First-principles data

r2SCAN+rVV10 shifted to the HSE06 gap gives Fr2LiCmI6 (space group Fm-3m) an onset of direct absorption at 10 per μm of 5.05 eV, a direct absorption at 589 nm of 0.00 per μm and an efficiency of an ideal solar cell 0.5 μm thick by direct absorption of 0.0 %.
r2SCAN+rVV10 shifted to the HSE06 gap predicts that the cesium silver holmium chloride Cs2AgHoCl6 (space group Fm-3m, No. 225) has an onset of direct absorption at 10 per μm of 5.94 eV, a direct absorption at 589 nm of 0.00 per μm and an efficiency of an ideal solar cell 0.5 μm thick by direct absorption of 0.0 %.
r2SCAN shifted to the HSE06 gap + SOC gives BiSbOS2 (space group P4/nmm, No. 129) an onset of direct absorption at 10 per μm of 0.75 eV, a direct absorption at 589 nm of 59 per μm and an efficiency of an ideal solar cell 0.5 μm thick by direct absorption of 7.3 %.
r2SCAN shifted to the HSE06 gap predicts that Zn4SeS3 (space group P-43m) has an onset of direct absorption at 10 per μm of 4.33 eV, a direct absorption at 589 nm of 0.00 per μm and an efficiency of an ideal solar cell 0.5 μm thick by direct absorption of 3.8 %.
r2SCAN shifted to the HSE06 gap gives Ra2CdMoO6 (space group Fm-3m) an onset of direct absorption at 10 per μm of 4.07 eV, a direct absorption at 589 nm of 0.00 per μm and an efficiency of an ideal solar cell 0.5 μm thick by direct absorption of 0.1 %.
r2SCAN+rVV10 shifted to the HSE06 gap gives PdPaBr6 (space group C2/m) an onset of direct absorption at 10 per μm of 1.94 eV and an efficiency of an ideal solar cell 0.5 μm thick by direct absorption of 22.7 %.
r2SCAN shifted to the HSE06 gap predicts that the thallium palladium fluoride TlPdF3 (space group Pm-3m, No. 221) has an onset of direct absorption at 10 per μm of 3.84 eV, a direct absorption at 589 nm of 0.00 per μm and an efficiency of an ideal solar cell 0.5 μm thick by direct absorption of 0.2 %.
r2SCAN+U shifted to the HSE06 gap predicts that the zirconium vanadium fluoride ZrVF6 (space group Fm-3m, No. 225) has an onset of direct absorption at 10 per μm of 3.53 eV, a direct absorption at 589 nm of 0.00 per μm and an efficiency of an ideal solar cell 0.5 μm thick by direct absorption of 1.2 %.
r2SCAN shifted to the HSE06 gap gives the strontium yttrium oxide SrY2O4 (space group Fd-3m, No. 227) an onset of direct absorption at 10 per μm of 5.96 eV, a direct absorption at 589 nm of 0.00 per μm and an efficiency of an ideal solar cell 0.5 μm thick by direct absorption of 0.0 %.
r2SCAN shifted to the HSE06 gap predicts that the zirconium tin fluoride ZrSnF6 (space group Fm-3m, No. 225) has an onset of direct absorption at 10 per μm of 5.94 eV, a direct absorption at 589 nm of 0.00 per μm and an efficiency of an ideal solar cell 0.5 μm thick by direct absorption of 0.0 %.
r2SCAN+rVV10 shifted to the HSE06 gap gives the rubidium potassium lutetium iodide Rb2KLuI6 (space group Fm-3m, No. 225) an onset of direct absorption at 10 per μm of 4.71 eV, a direct absorption at 589 nm of 0.00 per μm and an efficiency of an ideal solar cell 0.5 μm thick by direct absorption of 0.0 %.
r2SCAN+rVV10 shifted to the HSE06 gap predicts that Fr2NaBiBr6 (space group Fm-3m) has an onset of direct absorption at 10 per μm of 4.23 eV, a direct absorption at 589 nm of 0.00 per μm and an efficiency of an ideal solar cell 0.5 μm thick by direct absorption of 0.0 %.
r2SCAN shifted to the HSE06 gap predicts that K4HF3 (space group Pm-3m, No. 221) has an onset of direct absorption at 10 per μm of 6.31 eV, a direct absorption at 589 nm of 0.00 per μm and an efficiency of an ideal solar cell 0.5 μm thick by direct absorption of 0.0 %.
r2SCAN shifted to the HSE06 gap + SOC gives Pb2YSbO6 (space group Fm-3m, No. 225) an onset of direct absorption at 10 per μm of 3.90 eV, a direct absorption at 589 nm of 0.00 per μm and an efficiency of an ideal solar cell 0.5 μm thick by direct absorption of 2.4 %.
r2SCAN+rVV10 shifted to the HSE06 gap gives the francium thallium yttrium chloride Fr2TlYCl6 (space group Fm-3m, No. 225) an onset of direct absorption at 10 per μm of 5.96 eV, a direct absorption at 589 nm of 0.00 per μm and an efficiency of an ideal solar cell 0.5 μm thick by direct absorption of 0.0 %.
r2SCAN shifted to the HSE06 gap gives the potassium strontium uranium oxide K4SrU3O12 (space group Im-3m, No. 229) an onset of direct absorption at 10 per μm of 4.37 eV, a direct absorption at 589 nm of 0.00 per μm and an efficiency of an ideal solar cell 0.5 μm thick by direct absorption of 0.0 %.
r2SCAN+rVV10 shifted to the HSE06 gap gives the cesium lithium thulium bromide Cs2LiTmBr6 (space group Fm-3m, No. 225) an onset of direct absorption at 10 per μm of 5.88 eV, a direct absorption at 589 nm of 0.00 per μm and an efficiency of an ideal solar cell 0.5 μm thick by direct absorption of 0.0 %.
r2SCAN shifted to the HSE06 gap gives Prussian blue analogue CsMnCr(CN)6 an onset of direct absorption at 10 per μm of 4.85 eV, a direct absorption at 589 nm of 0.00 per μm and an efficiency of an ideal solar cell 0.5 μm thick by direct absorption of 0.3 %.
r2SCAN shifted to the HSE06 gap predicts that K2LuIO6 (space group Fm-3m, No. 225) has an onset of direct absorption at 10 per μm of 5.33 eV, a direct absorption at 589 nm of 0.00 per μm and an efficiency of an ideal solar cell 0.5 μm thick by direct absorption of 0.0 %.
r2SCAN shifted to the HSE06 gap predicts that cubic MgZrF6 has an onset of direct absorption at 10 per μm of 9.40 eV, a direct absorption at 589 nm of 0.00 per μm and an efficiency of an ideal solar cell 0.5 μm thick by direct absorption of 0.0 %.
r2SCAN shifted to the HSE06 gap predicts that ScF3 (space group Pm-3m) has an onset of direct absorption at 10 per μm of 9.33 eV, a direct absorption at 589 nm of 0.00 per μm and an efficiency of an ideal solar cell 0.5 μm thick by direct absorption of 0.0 %.
r2SCAN+U shifted to the HSE06 gap predicts that cubic perovskite RbMnF3 has an onset of direct absorption at 10 per μm of 7.81 eV, a direct absorption at 589 nm of 0.00 per μm and an efficiency of an ideal solar cell 0.5 μm thick by direct absorption of 0.0 %.
r2SCAN shifted to the HSE06 gap predicts that the gadolinium aluminum oxide GdAlO3 (space group Pm-3m, No. 221) has an onset of direct absorption at 10 per μm of 4.82 eV, a direct absorption at 589 nm of 0.00 per μm and an efficiency of an ideal solar cell 0.5 μm thick by direct absorption of 0.0 %.
r2SCAN+rVV10 shifted to the HSE06 gap predicts that Fr2YCuBr6 (space group Fm-3m) has an onset of direct absorption at 10 per μm of 4.46 eV, a direct absorption at 589 nm of 0.00 per μm and an efficiency of an ideal solar cell 0.5 μm thick by direct absorption of 0.0 %.